Calculated properties

compound  space group  case  functional  result
ordered PbS0.25Te0.75  C2/m, No. 12  +1.5% axial strain along [010] at fixed cross-section  r2SCAN  mean distance to the nearest neighbour 3.131 Å; shortest distance from Pb to its first shell of neighbours 3.044 Å; longest distance from Pb to its first shell of neighbours 3.277 Å
zirconium orthogermanate  I4_1/a, No. 88  (100) biaxial strain, ε∥ = +1.6%, ε⊥ = 0  HSE06  mean distance to the nearest neighbour 1.840 Å; shortest distance from O to its first shell of neighbours 1.779 Å; longest distance from O to its first shell of neighbours 1.780 Å
TiCaN2  R-3m, No. 166  cell parameters taken from CaHfN2  r2SCAN  mean distance to the nearest neighbour 2.280 Å; mean distance from the Ti site to its 6 nearest neighbours 2.199 Å
GaKSe2  C2/c, No. 15  (001) biaxial strain, ε∥ = +2.4%, ε⊥ = 0  r2SCAN  mean distance to the nearest neighbour 2.655 Å; shortest distance from K to its first shell of neighbours 3.335 Å; longest distance from K to its first shell of neighbours 3.624 Å
Rh2O3(II)-type indium sesquioxide  -  +1.5% axial strain along [010] at fixed cross-section  r2SCAN  mean distance to the nearest neighbour 2.151 Å; shortest distance from O to its first shell of neighbours 2.143 Å; longest distance from O to its first shell of neighbours 2.295 Å
Zn4Au4CdMgBa2  C2/m, No. 12  cell parameters taken from Ba2MgInAu4Zn4  r2SCAN  mean distance to the nearest neighbour 2.813 Å; mean distance from the Cd site to its 12 nearest neighbours 2.974 Å
Cu3AsS4  P-43m, No. 215  (111) biaxial strain, ε∥ = +3%, ε⊥ = 0  r2SCAN  mean distance to the nearest neighbour 2.302 Å; shortest distance from S to its first shell of neighbours 2.300 Å; longest distance from S to its first shell of neighbours 2.366 Å
ordered Ti0.25Hf0.25Zr0.5  P4/mmm, No. 123  cell parameters taken from ScHfZr2  PBEsol  mean distance to the nearest neighbour 3.148 Å; mean distance from the Ti site to its 12 nearest neighbours 3.150 Å
Cu2La2Mg2Si3Ge  C2, No. 5  cell parameters taken from Mg2La2Ag2Si3Ge  r2SCAN  mean distance to the nearest neighbour 2.691 Å; mean distance from the Cu site to its 8 nearest neighbours 2.851 Å
RbCsH4N2  Pm, No. 6  (001) biaxial strain, ε∥ = +3%, ε⊥ = 0  r2SCAN  mean distance to the nearest neighbour 1.524 Å; shortest distance from H to its first shell of neighbours 1.025 Å; longest distance from H to its first shell of neighbours 1.025 Å
Cd2La4SrBaO10  I422, No. 97  cell parameters taken from BaSrLa4Zn2O10  r2SCAN  mean distance to the nearest neighbour 2.249 Å; mean distance from the Cd site to its 4 nearest neighbours 2.083 Å
strontium metatantalate  C2/m, No. 12  under +3.6% shear between [100] and [010]  r2SCAN  mean distance to the nearest neighbour 1.944 Å; shortest distance from Ta to its first shell of neighbours 1.818 Å; longest distance from Ta to its first shell of neighbours 2.223 Å
ScKSe2  R-3m, No. 166  cell parameters taken from KScS2  r2SCAN  mean distance to the nearest neighbour 2.766 Å; mean distance from the Se site to its 3 nearest neighbours 2.663 Å
MgAl2SnO6  P-3m1  on the lattice of MgGa2SnO6  r2SCAN+D3(BJ)  mean distance to the nearest neighbour 1.888 Å; mean distance from the Al site to its 4 nearest neighbours 1.837 Å
PtCa2LaBa  P4/mmm, No. 123  cell parameters taken from BaSrCa2Pt  PBEsol  mean distance to the nearest neighbour 3.113 Å; mean distance from the La site to its 2 nearest neighbours 2.968 Å
Pd7Sr  Fm-3m, No. 225  cell parameters taken from CaPd7  r2SCAN  mean distance to the nearest neighbour 2.815 Å; mean distance from the Sr site to its 12 nearest neighbours 2.815 Å